Simulation summary

With HSE06 on r2SCAN geometries, we obtain for an O atom (neighbours Ga at 1.87 Å (which has 3 O), Zn at 1.91 Å (4 O), Zn at 1.96 Å (4 O); 2.74 Å from the defect) at an O vacancy holding one H (charge -1; as H on metal; the missing O was bonded to 2 Ga and 1 Zn; nearest metals Zn at 1.7 Å, Ga at 1.7 Å, Ga at 2.1 Å, Zn at 3.4 Å and Ga at 3.5 Å) in amorphous Ga-Zn oxide (Ga:Zn = 1:1) (remark: such values missed their lab check; a learned potential made the glass; metals trap two of the electrons) a quadrupole coupling C_Q of ¹⁷O of 5.04 MHz and a field-gradient asymmetry η of 0.41. Calculations on an O atom (bonded to 4 Zn; 3.25 Å from the defect) at interstitial H (charge +1; as a hydroxyl; nearest metals Zn at 2.2 Å, Ga at 2.5 Å, Zn at 2.5 Å, Zn at 2.9 Å and Ga at 3.0 Å) in amorphous oxide of Ga and Zn in the atomic ratio 1:2 with HSE06 on r2SCAN geometries (remark: such values missed their lab check; a learned potential made the glass) yield a quadrupole coupling C_Q of ¹⁷O of 3.22 MHz. With HSE06 on r2SCAN geometries, we obtain for an O atom (bonded to 2 In and 2 Zn; 3.31 Å from the defect) at an O vacancy (charge 0; the missing O was bonded to 1 In and 2 Ga; nearest metals Ga at 1.5 Å, In at 1.9 Å, Ga at 2.2 Å, Ga at 3.4 Å and Ga at 3.5 Å) in amorphous multicomponent oxide with In, Ga and Zn cations in a mole ratio of 3:2:1 (remark: such values missed their lab check; a learned potential made the glass) a quadrupole coupling C_Q of ¹⁷O of -2.88 MHz. With r2SCAN, we obtain for an O atom (bonded to 2 In, 1 Ga and 1 Zn; 2.78 Å from the defect) at an O vacancy holding two H (charge 0; as two H on metals; the missing O was bonded to 2 In and 2 Zn; nearest metals In at 2.0 Å, Zn at 2.0 Å, Zn at 2.2 Å, In at 2.7 Å and Ga at 3.3 Å) in a-InGaZnO<sub>4</sub> (cooling rate 3 K/ps) (remark: such values missed their lab check; a learned potential made the glass) a quadrupole coupling C_Q of ¹⁷O of -2.94 MHz and a field-gradient asymmetry η of 0.72. Calculations on an O atom (bonded to 2 Ga and 1 Zn; 3.08 Å from the defect) (the lower in coupling of 2 such) at an O vacancy (charge +2; the missing O was bonded to 1 Ga and 3 Zn; nearest metals Ga at 2.0 Å, Zn at 2.1 Å, Zn at 2.7 Å, Zn at 2.8 Å and Ga at 3.4 Å) in amorphous multicomponent oxide with In, Ga and Zn cations in a mole ratio of 1:3:6 with HSE06 on r2SCAN geometries (remark: such values missed their lab check; a learned potential made the glass) yield a quadrupole coupling C_Q of ¹⁷O of 5.60 MHz. With HSE06 on r2SCAN geometries, we obtain for an O atom (neighbours In at 2.11 Å (which has 5 O), In at 2.11 Å (5 O), In at 2.12 Å (5 O); 2.59 Å from the defect) at an O vacancy (charge +2; the missing O was bonded to 4 In; nearest metals In at 2.3 Å, In at 2.5 Å, In at 2.6 Å, Zn at 3.2 Å and In at 3.4 Å) in amorphous multicomponent oxide with In, Ga and Zn cations in a mole ratio of 4:2:3 (remark: such values missed their lab check; a learned potential made the glass) a quadrupole coupling C_Q of ¹⁷O of 5.82 MHz and a field-gradient asymmetry η of 0.37. With r2SCAN, we obtain for an O atom (bonded to 1 In and 3 Zn; 3.72 Å from the defect) at interstitial H (charge +1; as a hydroxyl; nearest metals Zn at 2.4 Å, In at 2.5 Å, Zn at 2.7 Å, In at 2.7 Å and Ga at 3.0 Å) in amorphous multicomponent oxide with In, Ga and Zn cations in a mole ratio of 2:1:3 (remark: such values missed their lab check; a learned potential made the glass; includes a lasting rearrangement of the glass) a quadrupole coupling C_Q of ¹⁷O of 3.21 MHz and a field-gradient asymmetry η of 0.52. Calculations on an O atom (bonded to 1 In and 2 Ga; 3.39 Å from the defect) at interstitial H (charge -1; as a hydroxyl; nearest metals Ga at 2.4 Å, Ga at 2.6 Å, Ga at 2.7 Å, Ga at 2.7 Å and Ga at 2.8 Å) in amorphous oxide of In and Ga in the atomic ratio 1:5 with r2SCAN (remark: such values missed their lab check; a learned potential made the glass; metals trap two of the electrons, and in HSE06 such forms are almost never as stable as charge +1) yield a quadrupole coupling C_Q of ¹⁷O of 4.04 MHz and a field-gradient asymmetry η of 0.19.